Calculations on the Si_{C}-Fᵢ associate in 4H-SiC [P6₃mc, #186] (4H polytype, charge 0, spin 1/2, on the hexagonal site of C, about Cs symmetry, nucleus: Si with 4 C at 1.88 to 1.89 Å, 4.84 Å from the atom with the most spin) with DFT-HSE06 (remark: this charge is never the stable one; the isotropic part lacks core polarization) yield an isotropic hyperfine constant a(²⁹Si) of -14.6 MHz and a silicon-29 dipolar hyperfine coupling constant (A∥ − A_iso)/2 of -2.93 MHz.